Calculated properties

A (100) slab of TaRh2 [Cmmm] (5.8 Å thick layer) was studied in DFT (PBEsol), where its density of states within about 0.2 eV of the Fermi level equals 0.678 states/eV per atom.